At the r²SCAN level, V$_{\mathrm{O}}$ (q = 0) in Ag$_6$BiO$_{11}$C (Cc, no. 9) shows a vacancy-induced change in total magnetic moment of -1.77 Bohr magnetons.
At the r2SCAN+rVV10 level, V$_{\mathrm{N}}$ (q = 0) in PaSr$_2$N$_3$ (Fddd, no. 70) shows a vacancy-induced change in total magnetic moment of 0.00 Bohr magnetons.
According to r2SCAN+rVV10, V$_{\mathrm{Te}}$ (q = 0) in SnHgAg$_2$TeS$_3$ (Cm, no. 8) has a vacancy-induced change in total magnetic moment of 0.00 Bohr magnetons.
According to r2SCAN+rVV10, V$_{\mathrm{Te}}$ (q = 0) in PdNbTe$_5$ (Cmcm, no. 63) has a vacancy-induced change in total magnetic moment of 0.00 Bohr magnetons.
At the r²SCAN level, V$_{\mathrm{N}}$ (q = 0) in Y$_4$O$_3$N$_2$ (Cmcm, no. 63) shows a vacancy-induced change in total magnetic moment of 0.00 Bohr magnetons.
According to r²SCAN, V$_{\mathrm{In}}$ (q = 0) in InAuZr (F$\bar{4}$3m, no. 216) has a vacancy-induced change in total magnetic moment of 3 Bohr magnetons.
At the r2SCAN+rVV10 level, a neutral Hg vacancy in Hf4AgHg (P4/mmm) shows a vacancy-induced change in total magnetic moment of 0.00 Bohr magnetons.
At the r2SCAN+rVV10 level, v$_{\mathrm{V}}$ (q = 0) in VAl$_2$S$_4$ (P$\bar{3}$m1, no. 164) shows a vacancy-induced change in total magnetic moment of 1.78 Bohr magnetons.
At the r²SCAN level, a neutral Ni vacancy in W3Ni4Pt2 (Cmcm) shows a vacancy-induced change in total magnetic moment of 0.00 Bohr magnetons.
At the r2SCAN+rVV10 level, V$_{\mathrm{Te}}$ (q = 0) in PrTlTe$_2$ (R$\bar{3}$m, no. 166) (remark: 4f moments left out) shows a vacancy-induced change in total magnetic moment of 0.00 Bohr magnetons.
According to r²SCAN, V$_{\mathrm{O}}$ (q = 0) in AlLaGe$_3$O$_9$ (R$\bar{3}$, no. 148) has a vacancy-induced change in total magnetic moment of 0.00 Bohr magnetons.
According to r2SCAN+rVV10, V$_{\mathrm{Al}}$ (q = 0) in Al$_7$Te$_{10}$ (R32, no. 155) has a vacancy-induced change in total magnetic moment of 0.95 Bohr magnetons.
According to r2SCAN+rVV10, V$_{\mathrm{Se}}$ (q = 0) in LaSr$_4$AsSe$_4$ (P4$_2$/m, no. 84) has a vacancy-induced change in total magnetic moment of 0.97 Bohr magnetons.
According to r²SCAN, V$_{\mathrm{N}}$ (q = 0) in ZrSi$_2$N$_4$ (P$\bar{3}$m1, no. 164) has a vacancy-induced change in total magnetic moment of 1.06 Bohr magnetons.
According to r²SCAN, V$_{\mathrm{Ti}}$ (q = 0) in Ru$_{13}$Ti$_8$Ge$_7$ (R3m, no. 160) has a vacancy-induced change in total magnetic moment of -3.83 Bohr magnetons.
At the r²SCAN level, V$_{\mathrm{Ni}}$ (q = 0) in Ni$_{17}$Co$_{16}$Lu$_{15}$ (F$\bar{4}$3m, no. 216) shows a vacancy-induced change in total magnetic moment of -0.15 Bohr magnetons.